Calculated properties

TASK predicts that Sc3NiAu2 in P-3m1 has a density of states within about 0.4 eV of the Fermi level of 0.615 states/eV per atom.

DFT (r2SCAN) gives Zn₂Rh₃Lu₃Mg in Amm2, #38 a density of states within about 0.4 eV of the Fermi level of 0.474 states/eV per atom.

hybrid DFT (HSE06) predicts that a neutral Ag-on-Au antisite (next to 6 Ag and 7 Au) in PtAu8Ag6 in R-3 (30-atom cell) has a density of states within about 0.4 eV of the Fermi level of 0.220 states/eV per atom.

hybrid DFT (HSE06) gives the Al_{Au} (q = 0) defect (site 3 of 5) in AlAgAu₁₄ in P4/mmm, #123 (32 atoms/cell) a density of states within about 0.4 eV of the Fermi level of 0.241 states/eV per atom.

r²SCAN+D3(BJ)-ATM+SOC predicts that AlB2-type YB2 in P6/mmm has a density of states within about 0.4 eV of the Fermi level of 0.292 states/eV per atom.

DFT (r2SCAN) predicts that the Mo_{V} defect in L12 Ir₃V (1/8 substitution) has a density of states within about 0.4 eV of the Fermi level of 0.596 states/eV per atom.

DFT (r2SCAN) gives CoFe₃Mn₂ in P3m1, #156 a density of states within about 0.4 eV of the Fermi level of 0.938 states/eV per atom, a spin polarisation near the Fermi level of 33.33 % and a largest spin moment on one atom of 2.614 μB.

TASK gives the Ir_{Ta} defect (6-fold site) in epsilon-TaN in P6̄2m, #189 (1/18 substitution) a density of states within about 0.4 eV of the Fermi level of 0.124 states/eV per atom.

DFT-LDA gives B2 RuAl in Pm-3m a density of states within about 0.4 eV of the Fermi level of 0.740 states/eV per atom.

AM05 gives Bi₃Sb₃Te₈ in C2/m, #12 a density of states within about 0.4 eV of the Fermi level of 0.385 states/eV per atom.

hybrid DFT (HSE06) gives ordered AlP₀.₅As₀.₅ in R3̄m, #166 a density of states within about 0.4 eV of the Fermi level of 0.239 states/eV per atom.

hybrid DFT (HSE06) predicts that the Heᵢ (q = 0) defect in Ir₃B₂ in Fdd2, #43 (30 atoms/cell) has a density of states within about 0.4 eV of the Fermi level of 0.348 states/eV per atom.

hybrid DFT (HSE06) predicts that AlCo₃WTi₂Ge₂ in Pm, #6 has a density of states within about 0.4 eV of the Fermi level of 0.339 states/eV per atom, a spin polarisation near the Fermi level of 4.77 % and a largest spin moment on one atom of 1.695 μB.

DFT (r2SCAN) predicts that a neutral Au-on-Mg antisite (next to 2 Au, 2 Mg and 10 Zn) in Mg2AuZn3 in Fmmm (36-atom cell) has a density of states within about 0.4 eV of the Fermi level of 0.270 states/eV per atom.

DFT (PBEsol) predicts that W₂Ta in P2₁/m, #11 has a density of states within about 0.4 eV of the Fermi level of 0.456 states/eV per atom, a shear modulus (Hill average) of 131.9 GPa, a Young's modulus (Hill average) of 342.7 GPa, a Poisson's ratio (Hill average) of 0.299, a longitudinal speed of sound in a polycrystal of 4.960 km/s and a transverse speed of sound in a polycrystal of 2.655 km/s.

DFT (PBEsol) predicts that Ni substituting for Fe in V3Fe in Pm-3n (1 in 8) has a density of states within about 0.4 eV of the Fermi level of 0.859 states/eV per atom.

HSE06+D3(BJ) gives HfZrSe2Te2 in Pm a density of states within about 0.4 eV of the Fermi level of 0.080 states/eV per atom.

DFT (r2SCAN) gives the Si_{Ir} (q = 0) defect in Co₃IrSi₂ in Pmc2₁, #26 (24 atoms/cell) a density of states within about 0.4 eV of the Fermi level of 0.512 states/eV per atom, a spin polarisation near the Fermi level of -25.01 %, a net spin moment of the cell of 7.688 μB and a largest spin moment on one atom of 1.329 μB.

DFT (r2SCAN) gives the Mnᵢ (q = 0) defect in MnZr₆Si₂ in P31m, #157 (27 atoms/cell) a density of states within about 0.4 eV of the Fermi level of 0.837 states/eV per atom.

HSEsol predicts that the Va_{Zr} (q = 0) defect (site 2 of 2) in Zr₃CaN₄ in P6₃/mmc, #194 (48 atoms/cell) has a density of states within about 0.4 eV of the Fermi level of 0.176 states/eV per atom.

WC gives the Scᵢ (q = 0) defect in ZrSc₃O in Pm3̄m, #221 (35 atoms/cell) a density of states within about 0.4 eV of the Fermi level of 1.098 states/eV per atom.

hybrid DFT (HSE06) predicts that TiNbMo6 in P4/mmm has a density of states within about 0.4 eV of the Fermi level of 0.533 states/eV per atom.

DFT-LDA gives the La_{Hf} defect (15-fold site) in Hf₅Si₃ in P3̄1m, #162 (1/30 substitution) a density of states within about 0.4 eV of the Fermi level of 0.517 states/eV per atom.

r²SCAN+rVV10 gives the Sb_{Ti} defect in MoTiW₂Te₈ in Pmm2, #25 (1/4 substitution) a density of states within about 0.4 eV of the Fermi level of 0.345 states/eV per atom.

MS-B86bl predicts that a 2D slab of SnZrTe₄ has a density of states within about 0.4 eV of the Fermi level of 0.414 states/eV per atom.

hybrid DFT (HSE06) predicts that the Se_{P} (q = 0) defect in GaY₈P₃Se₄ in R3̄m, #166 (32 atoms/cell) has a density of states within about 0.4 eV of the Fermi level of 0.261 states/eV per atom.

rev-vdW-DF2 predicts that the Ge_{C} defect in AlTa₃C₂ MAX phase (1/16 substitution) has a density of states within about 0.4 eV of the Fermi level of 0.227 states/eV per atom.

DFT (PBEsol) predicts that Mo substituting for W (next to 4 Ge and 6 Si) in W5Ge4Si6 in I4mm (20% Mo) has a density of states within about 0.4 eV of the Fermi level of 0.185 states/eV per atom.

hybrid DFT (HSE06) gives the Au_{Ni} defect in Cu₂Ni₃Ca in P6/mmm, #191 (1/18 substitution) a density of states within about 0.4 eV of the Fermi level of 0.408 states/eV per atom.

DFT (r2SCAN) predicts that Rh₇MoNb₈ in Fmmm, #69 (close dopant pair) has a density of states within about 0.4 eV of the Fermi level of 0.856 states/eV per atom.

DFT (PBEsol) gives a neutral Ba interstitial in BaPd2Ga in Pmmn (32-atom cell) a density of states within about 0.4 eV of the Fermi level of 0.392 states/eV per atom.

r²SCAN-L gives the N_{O} defect in Nb₄SrLi₃O₁₂ in Im3̄, #204 (1/24 substitution) a density of states within about 0.4 eV of the Fermi level of 0.115 states/eV per atom.